Simulation summary

| Compound | System | Theory | Remark | Result |
|---|---|---|---|---|
| aqueous cleavage of the Si-Ge bond of Si(OH)-Ge at a corner of a ten-atom cage cut from silicon and capped with H, as on a (111) face, with Si elsewhere (a cluster model of SiGe) by OH⁻ | explicit solvation by 3 extra waters, 1 molar etchant, direct channel, not via an adduct | LC-ωPBE-D3(BJ)/SMD//B3LYP-D4 | this method missed its lab check; ωB97M-V's barriers for Ge and SiGe are far above those from measured etch rates | ΔG‡(25 °C, largest rise from reactants or any earlier minimum) 65.2 kJ mol⁻¹; base-10 logarithm of the per-bond Eyring rate in s⁻¹ at 25 °C and an etchant concentration of 1 mol L⁻¹ 1.4 |
| solution-phase (water) cleavage of Si-H in cluster SiH(CH3)2-H representing H-rich SiC or SiCO, by HF2⁻ | explicit solvation by 3 extra waters, 1 molar etchant, direct channel, not via an adduct | LC-ωPBE-D3(BJ)/SMD//B3LYP-D4 | this method missed its lab check | ΔG‡(25 °C, largest rise from reactants or any earlier minimum) 89.0 kJ mol⁻¹; base-10 logarithm of the per-bond Eyring rate in s⁻¹ at 25 °C and an etchant concentration of 1 mol L⁻¹ -2.8 |
| the aqueous cleavage of the Si-N bond of SiF3-NHBH2 (a cluster model of SiBN) by acid hydrolysis with H3O⁺ | 3 further explicit waters, etchant at 1 mol/L, associative path | DLPNO-CCSD(T)/CBS//B3LYP-D4 plus ωB97M-V/SMD solvation | this method missed its lab check; probably too high, as the hydronium must stay beside the bond; ωB97M-V's Si-N barriers are far below those from measured etch rates | ΔG‡(25 °C, largest rise from reactants or any earlier minimum) 96.8 kJ mol⁻¹; base-10 logarithm of the per-bond Eyring rate in s⁻¹ at 25 °C and an etchant concentration of 1 mol L⁻¹ -4.2 |
| hydrolysis of the Si-P bond of Si(OH)3-PH2 (a cluster model of phosphorus-doped silicon) in aqueous solution | microsolvated by 3 additional waters, in pure water, direct adduct-free channel, not the lowest channel located | LC-ωPBE-D3(BJ)/SMD//B3LYP-D4 | this method missed its lab check | ΔG‡(25 °C, largest rise from reactants or any earlier minimum) 102.5 kJ mol⁻¹ |
| breaking of the Si-N bond of the SiN_x model cluster Si(NH2)F2-N(SiH3)2 by the H3PO4/H3O⁺ pair in water | 3 additional explicit water molecules, 1 M preassociated etchant, associative pathway | r²SCAN-D4/SMD//B3LYP-D4 | this method missed its lab check; probably overstates the barrier, as another protonated group would leave first; ωB97M-V's Si-N barriers are far below those from measured etch rates | ΔG‡(25 °C, largest rise from reactants or any earlier minimum) 31.0 kJ mol⁻¹; log10 of the Eyring rate constant per bond (s⁻¹) at 25 °C and 1 M preassociated etchant 7.4 |
| aqueous-phase oxidation of the Si-Si bond of SiH3-SiH3 (Si cluster model) by H2O2 | 1 mol/L etchant, direct one-step oxidation, no extra explicit H2O | DLPNO-CCSD(T)/CBS//B3LYP-D4 plus ωB97M-V/SMD solvation | this method missed its lab check; another saddle is lower in this method | ΔG‡(25 °C, largest rise from reactants or any earlier minimum) 170.3 kJ mol⁻¹; base-10 logarithm of the per-bond Eyring rate in s⁻¹ at 25 °C and an etchant concentration of 1 mol L⁻¹ -17.0 |
| the aqueous cleavage of the Si-Si bond of SiF3-SiH2CH3 (a cluster model of carbon-doped silicon) by HF2⁻ | 3 further explicit waters, etchant at 1 mol/L, associative path | ωB97M-V/SMD//B3LYP-D4 | this method missed its lab check | ΔG‡(25 °C, largest rise from reactants or any earlier minimum) 86.5 kJ mol⁻¹; base-10 logarithm of the per-bond Eyring rate in s⁻¹ at 25 °C and an etchant concentration of 1 mol L⁻¹ -2.4; log_10 of the per-bond second-order Eyring rate constant (M⁻¹ s⁻¹) at 25 °C in the dilute limit 0.0 |
| cleavage of the Si–H bond in the SiH(GeH3)(OH)–H cluster model of SiGe by HF2⁻ in aqueous solution | 3 additional explicit water molecules, 1 M etchant, associative mechanism | DLPNO-CCSD(T)/CBS//B3LYP-D4 plus ωB97M-V/SMD solvation | this method missed its lab check | ΔG‡(25 °C, largest rise from reactants or any earlier minimum) 65.3 kJ mol⁻¹; base-10 logarithm of the per-bond Eyring rate in s⁻¹ at 25 °C and an etchant concentration of 1 mol L⁻¹ 1.3 |
| oxidation of the Si-C linkage of the cluster Si(OH)F2-CH3, modelling a low-dielectric-constant organosilicate, by aqueous H2O2 in the presence of F⁻ | 3 extra waters included explicitly, relative to the preassociated etchant at 1 M, multistep oxidation path | PBE0-D3(BJ)/SMD//B3LYP-D4 | this method missed its lab check | ΔG‡(25 °C, largest rise from reactants or any earlier minimum) 111.5 kJ mol⁻¹; log10 of the Eyring rate constant per bond (s⁻¹) at 25 °C and 1 M preassociated etchant -6.7 |
| the aqueous oxidation of the Si-Si bond of Si(SiH3)(OH)2-SiH3 (a cluster model of silicon) by HO2⁻ | 6 further explicit waters, etchant at 1 mol/L, multistep oxidation | PBE0-D3(BJ)/SMD//B3LYP-D4 | this method missed its lab check | ΔG‡(25 °C, largest rise from reactants or any earlier minimum) 43.5 kJ mol⁻¹; base-10 logarithm of the per-bond Eyring rate in s⁻¹ at 25 °C and an etchant concentration of 1 mol L⁻¹ 5.2 |
| aqueous cleavage of the Si-Sb bond of SiF3-SbH2 (a cluster model of antimony-doped silicon) by HF | with 3 extra explicit water molecules and 1 M etchant, via an associative route other than the lowest route identified | ωB97M-V/SMD//B3LYP-D4 | this method missed its lab check | ΔG‡(25 °C, largest rise from reactants or any earlier minimum) 66.3 kJ mol⁻¹ |
| aqueous oxidation of the Si-Si bond of SiH-Si at a corner of a ten-atom cage cut from silicon and capped with H, as on a (111) face (a cluster model of silicon) by H2SO5 | 3 extra explicit H2O, preassociated etchant at 1 mol/L, concerted oxidation | PBE0-D3(BJ)/SMD//B3LYP-D4 | this method missed its lab check | ΔG‡(25 °C, largest rise from reactants or any earlier minimum) 124.9 kJ mol⁻¹; log10 of the Eyring rate constant per bond (s⁻¹) at 25 °C and 1 M preassociated etchant -9.1 |
| the aqueous cleavage of the Si-N bond of SiCl(OH)2-NHSiH3 (a cluster model of nitride with leftover Cl) by HO2⁻ (keeping its O-O bond) | 3 further explicit waters, etchant at 1 mol/L, associative path | r²SCAN-D4/SMD//B3LYP-D4 | this method missed its lab check; ωB97M-V's Si-N barriers are far below those from measured etch rates | ΔG‡(25 °C, largest rise from reactants or any earlier minimum) 46.6 kJ mol⁻¹; base-10 logarithm of the per-bond Eyring rate in s⁻¹ at 25 °C and an etchant concentration of 1 mol L⁻¹ 4.6 |
| H2F3⁻-induced splitting of the Si–N bond of the water-solvated silicon nitride cluster Si(NHSiH3)2(NH2)-NH2 | with 3 extra explicit water molecules and 1 M etchant, via an associative route other than the lowest route identified | LC-ωPBE-D3(BJ)/SMD//B3LYP-D4 | this method missed its lab check; ωB97M-V's Si-N barriers are far below those from measured etch rates | ΔG‡(25 °C, largest rise from reactants or any earlier minimum) 39.7 kJ mol⁻¹ |
| H2F3⁻-induced splitting of the Si–N bond of the water-solvated silicon nitride cluster Si(NH2)2(OH)-NH2 | associative pathway, second alternative to the lowest one located, 3 additional explicit waters, etchant concentration 1 mol/L | ωB97M-V/C-PCM//B3LYP-D4 | this method missed its lab check; ωB97M-V's Si-N barriers are far below those from measured etch rates | ΔG‡(25 °C, largest rise from reactants or any earlier minimum) 29.8 kJ mol⁻¹ |
| Si–O bond cleavage in Si(CH2Cl)(CH3)2-OSiH3 (silylated oxide or low-k film cluster model) by HF2⁻ in aqueous solution | 3 additional explicit water molecules, 1 M etchant, associative mechanism | ωB97M-V/SMD//B3LYP-D4 | this method missed its lab check | ΔG‡(25 °C, largest rise from reactants or any earlier minimum) 75.4 kJ mol⁻¹; base-10 logarithm of the per-bond Eyring rate in s⁻¹ at 25 °C and an etchant concentration of 1 mol L⁻¹ -0.4; log_10 of the per-bond second-order Eyring rate constant (M⁻¹ s⁻¹) at 25 °C in the dilute limit -0.4 |